GaBAl3N5 (Cm) by DFT (r2SCAN) -> mass per unit volume 3.982 g/cm³, avg. NN distance rNN 1.771 Å, lattice parameter a 15.67 Å, b lattice parameter 3.013 Å, c 4.247 Å, conventional unit cell angle β 105.7 °
La2AlInSe4 (Pm) by hybrid DFT (HSE06) -> mass per unit volume 5.968 g/cm³, avg. NN distance rNN 2.724 Å, ⟨dNN⟩ for In 2.649 Å, ⟨dNN⟩ for Al 2.464 Å
Mo2WPt6CuNi2 (Cmmm) by DFT (r2SCAN) -> mass per unit volume 16.88 g/cm³, avg. NN distance rNN 2.666 Å, lattice parameter a 3.871 Å, b lattice parameter 11.62 Å, c 7.556 Å, average distance from Cu to its 12 nearest neighbors 2.697 Å
Na5HClF3 (Cm) by DFT (r2SCAN) -> mass per unit volume 2.389 g/cm³, avg. NN distance rNN 2.309 Å, lattice parameter a 11.13 Å, b lattice parameter 3.406 Å, c 8.632 Å, conventional unit cell angle β 117.7 °